DFT results

Q: What does rev-vdW-DF2//r2SCAN+rVV10 give for the etch reaction Cu(s) + 2 HCl(g) + TMEDA(g) → CuCl2(TMEDA)(g) + H2(g) (TMEDA = tetramethylethylenediamine) of Cu bulk crystal (Fm-3m) (remark: only r2SCAN+rVV10 has a lab check's verdict)?
A: The overall reaction energy per atom removed is -0.29 eV.

Q: What does ωB97M-V//r2SCAN+rVV10 give for the reaction Hf* + 4 Cl* + 3 Hacac(g) → Hf vacancy + HfCl(acac)3(g) + 3 HCl(g) at a top Hf atom (originally bonded to 4 O and 3 Cl) on chlorinated (1̄11) facet of m-HfO₂ carrying 9.2 Cl per square nanometre (1.31 nm² supercell) (remark: r2SCAN+rVV10 missed its lab check on which materials etch; includes the strain of a crowded layer; may include a rearrangement of the surface)?
A: The overall reaction energy per atom removed is 0.58 eV.

Q: What does ωB97M-V//r2SCAN+rVV10 give for the reaction Hf* + 4 F* + 4 CH4(g) → Hf vacancy + Hf(CH3)4(g) + 4 HF(g) at a top Hf atom (originally bonded to 6 F) on amorphous form of HfOF₂ (1.39 nm² supercell) (remark: r2SCAN+rVV10 missed its lab check on which materials etch; one site of one small amorphous model)?
A: The overall reaction energy per atom removed is 12.64 eV.

Q: What does RPBE//r2SCAN+rVV10 give for the reaction Hf* + 4 F* + CH3OH(g) → Hf vacancy + HfF3(OCH3)(g) + HF(g) at a top Hf atom (originally bonded to 6 F) on amorphous form of HfF₄ (1.39 nm² supercell) (remark: r2SCAN+rVV10 missed its lab check on which materials etch; one site of one small amorphous model)?
A: The overall reaction energy per atom removed is 1.13 eV.